Calculated properties

r2SCAN+rVV10 gives CF₂ on H-precovered Ru(0001) at one monolayer, H in fcc hollows (0.99 intact molecules per nm²) (remark: at best metastable, as a reacted form is lower in r2SCAN+rVV10; a bond of the surface opens) a closest bonding distance of adsorbate C to surface Ru of 2.04 Å and a largest change in C-F bond length on adsorption of 0.066 Å.